Ni8InSn2 in Immm, No. 71 by HISS → theoretical band gap 0.00 eV
Y2NiAl4Si2 in I4/mmm by HSE06 → theoretical band gap 0.00 eV
LiCu2AgZrSe4 in P-42m by TM → theoretical band gap 1.54 eV
CsNa2TaSe2S2 in Fmm2, No. 42 by PBEsol → theoretical band gap 2.14 eV